(110)-oriented MgSnP₂ surface [I-42d], slab thickness = 4.2 Å by HSE06@PBE => calculated minimum direct band gap 2.263 eV
GaAlS3 [C2/m], (100) surface, 7.6 Å film by DFT (PBEsol) => conduction band minimum below the vacuum level 5.46 eV
FeNiAs₄ [R-3m], phosphorus on the arsenic site (4-fold site), substituted fraction x = 1/16 by DFT (PBEsol) => substitutional energy -0.04 eV
In₂AlGaS₂Se₂ [Pm] by PBE+D3(BJ) => directionally averaged hole effective mass (harmonic mean) 0.300 mₑ, alloy formation enthalpy from the Pm parent compounds InGaSSe and InAlSSe -10.47 meV atom⁻¹
KFeSe₂ [C2/c], nickel on the iron site, substituted fraction x = 1/8 by r2SCAN+rVV10 => calculated largest eigenvalue gap in the neighborhood of the Fermi level 0.618 eV, calculated E_gap (HOMO-LUMO) 0.618 eV
MoWCSi [P31m] by DFT (PBE) => DOS near EF (about ±0.4 eV) 0.430 states/eV per atom
(100)-oriented Hf₂CSi surface [Pmn2₁], slab thickness = 4.8 Å by r2SCAN+rVV10+SOC (remark: doubtful: it includes the strain energy of another functional's geometry) => surface energy per unit area 2.73 J/m^2
(001)-oriented TaSb₂ surface [C2/m], slab thickness = 7.1 Å by DFT (PBEsol) => WF 4.71 eV
(001)-oriented LuN surface [Fm-3m], slab thickness = 7.1 Å by DFT (PBE) => surface energy per unit area 1.19 J/m^2
defect chalcopyrite ZnGa2Te4 [I-4], neutral Ga-on-Zn antisite, 35-atom cell by DFT (PBE) => mean outward NN displacement Δr around the defect 0.030 Å, max. displacement of host atoms 0.043 Å
MoW3Te8, sheet by DFT (PBE) (remark: doubtful) => formation energy per atom -0.15 eV/atom
β-Ge3N4 [P63/m], (0001) surface, 7.7 Å film by DFT-LDA => conduction band minimum below the vacuum level 5.33 eV